DFT results

HSE06 gives an As substitutional on Pd (11-fold site) in GePd2 [P31m, #157] (1-in-18 replacement) a substitutional energy of 2.12 eV.

GAM predicts that As substituting for Nb (8-fold site) in Nb5Si3 [P63/mcm] (1 in 20) has a substitutional energy of 2.47 eV.

BEEF-vdW gives a K substitutional on Ba in cubic BaFeO3 [Pm-3m, #221] (1-in-8 replacement) (remark: doubtful: it includes the strain energy of another functional's geometry) a substitutional energy of 4.17 eV.

HSE06 gives Co substituting for Ir (next to 4 Ir and 4 Ni) in La2Ir5Ni5 [Pmmm] (1 in 10) a substitutional energy of 1.59 eV.

PET-MAD-S 1.6 (machine-learned potential) predicts that Sn substituting for Mo in Mo2GaC MAX phase [P63/mmc] (1 in 16) has a substitutional energy of 2.48 eV.

r2SCAN predicts that a Bi substitutional on Pt in Br2Cl4PtTl2 [I4/mmm, #139] (1-in-4 replacement) has a substitutional energy of -0.50 eV.

SG4 gives a Si substitutional on Ga in Ga2LaPd5Y [P4/mmm, #123] (1-in-8 replacement) (remark: doubtful: it includes the strain energy of another functional's geometry) a substitutional energy of -0.67 eV.

vdW-DF-cx predicts that Sb substituting for Se (site 1 of 2) in a sheet of Zr3S2Se4 (1 in 12) (remark: doubtful) has a substitutional energy of 2.54 eV.